Ca1 In4 Pt2 Y1 (Amm2) | DFT-r2SCAN | Im ε_inter at ħω = 3 eV: 12 | Im ε_inter at ħω = 5 eV: 6.7